Calculated properties

Q: What does DFT-r2SCAN give for CsInBr2 (Amm2)?
A: The computed least direct gap is 2.96 eV.

Q: What does DFT-HSE06 give for tetragonal WNaKO4 (I-4)?
A: The computed least direct gap is 6.58 eV, the density is 3.77 g/cm³ and the energy above competing phases is 34 meV/atom.

Q: What does DFT-HSE06 give for orthorhombic InCd2Ge2N5 (C2221)?
A: The computed least direct gap is 1.59 eV.

Task: estimate the DFT-HSE06 result for trigonal BiTlCs2F6 (P-3m1).
Answer: computed least direct gap 5.01 eV

Task: estimate the DFT-HSE06 result for cubic Tl3SeO4F (P-43m).
Answer: computed least direct gap 4.21 eV, density 6.71 g/cm³ and energy above competing phases 20 meV/atom

Q: What does DFT-r2SCAN give for NaPr2OsO6 (P21/c) (remark: 4f levels left out)?
A: The computed least direct gap is 1.50 eV.

Task: estimate the DFT-HSE06 result for trigonal SnZr2O2Se4 (P-3m1).
Answer: computed least direct gap 1.81 eV

Q: What does DFT-HSE06 give for Ca2HgO3 (R-3m)?
A: The computed least direct gap is 3.93 eV.

Q: What does DFT-HSE06 give for CuIrS3 (Cmc21)?
A: The computed least direct gap is 1.69 eV.

In experiments on BeCl2 (phase not stated), the density is 1.899 g/cm³ (298 K).
Task: estimate the r2SCAN0 result for cubic BeCl2 (I-43m).
Answer: computed least direct gap 9.21 eV, density 1.71 g/cm³ and energy above competing phases 18 meV/atom

Task: estimate the r2SCAN+rVV10 result for orthorhombic MnMg3Te4 (Amm2).
Answer: computed least direct gap 2.57 eV

Task: estimate the DFT-r2SCAN result for monoclinic Ba2KRbF6 (P21/m).
Answer: computed least direct gap 7.20 eV

Task: estimate the DFT-HSE06 result for orthorhombic CoCuSe2Br4 (Fdd2).
Answer: computed least direct gap 0.85 eV

Q: What does DFT-PBE give for LiCa4B3N6 (Im-3m)?
A: The computed least direct gap is 2.99 eV.

Q: What does DFT-HSE06 give for tetragonal CuEr2O4 (I4/mmm) (remark: 4f levels left out)?
A: The computed least direct gap is 3.31 eV.

Task: estimate the DFT-HSE06 result for monoclinic WK2O3S (C2/m).
Answer: computed least direct gap 4.64 eV